CaAuCd (Pnma); r2SCAN meta-GGA; shear modulus 22.7 GPa; Young's modulus 60.5 GPa; ν 0.33; ρ 8.22 g/cm3; bulk modulus −V(∂P/∂V) 60.8 GPa; universal anisotropy factor AU 0.60
SrPtF6 (P-31c, No. 163); r2SCAN meta-GGA; shear modulus 5.6 GPa; Young's modulus 15.3 GPa; ν 0.36; ρ 5.25 g/cm3; bulk modulus −V(∂P/∂V) 17.3 GPa; universal anisotropy factor AU 23
Ba2HoCu3O6 (P4/mmm); r2SCAN meta-GGA; shear modulus 48.1 GPa; Young's modulus 125 GPa; ν 0.30; ρ 6.89 g/cm3; bulk modulus −V(∂P/∂V) 96.6 GPa; universal anisotropy factor AU 1.6
Co2FeO4 (Imma); r2SCAN+U; shear modulus 74.5 GPa; Young's modulus 197 GPa; ν 0.32; ρ 5.57 g/cm3; bulk modulus −V(∂P/∂V) 186 GPa; universal anisotropy factor AU 0.58
Ir4PdAl5 (P4/mmm, No. 123); r2SCAN meta-GGA; shear modulus 118 GPa; Young's modulus 301 GPa; ν 0.28; ρ 12.3 g/cm3; bulk modulus −V(∂P/∂V) 228 GPa; universal anisotropy factor AU 0.34
SrRu4Sn6 (I-42m, No. 121); r2SCAN meta-GGA; shear modulus 58.4 GPa; Young's modulus 150 GPa; ν 0.29; ρ 8.43 g/cm3; bulk modulus −V(∂P/∂V) 118 GPa; universal anisotropy factor AU 0.12
Co5Al (P-62m); r2SCAN meta-GGA; shear modulus 79.1 GPa; Young's modulus 210 GPa; ν 0.33; ρ 8.03 g/cm3; bulk modulus −V(∂P/∂V) 203 GPa; universal anisotropy factor AU 0.47
Sc2MnPd9 (P4/mmm); r2SCAN meta-GGA; shear modulus 57.9 GPa; Young's modulus 155 GPa; ν 0.34; ρ 9.89 g/cm3; bulk modulus −V(∂P/∂V) 159 GPa; universal anisotropy factor AU 1.3
SrNi2Cu4 (I4/mmm); r2SCAN meta-GGA; shear modulus 42.6 GPa; Young's modulus 114 GPa; ν 0.33; ρ 7.77 g/cm3; bulk modulus −V(∂P/∂V) 113 GPa; universal anisotropy factor AU 0.76
SrSnV2O8 (C2/c, No. 15); r2SCAN meta-GGA; shear modulus 33.6 GPa; Young's modulus 85.4 GPa; ν 0.27; ρ 4.07 g/cm3; bulk modulus −V(∂P/∂V) 55.9 GPa; universal anisotropy factor AU 0.97
MoCo2Ir (Cmcm, No. 63); r2SCAN meta-GGA; shear modulus 137 GPa; Young's modulus 351 GPa; ν 0.28; ρ 13.4 g/cm3; bulk modulus −V(∂P/∂V) 266 GPa; universal anisotropy factor AU 0.17
SrCu3Pd4O12 (Im-3); r2SCAN meta-GGA; shear modulus 59.6 GPa; Young's modulus 163 GPa; ν 0.37; ρ 7.05 g/cm3; bulk modulus −V(∂P/∂V) 205 GPa; universal anisotropy factor AU 0.03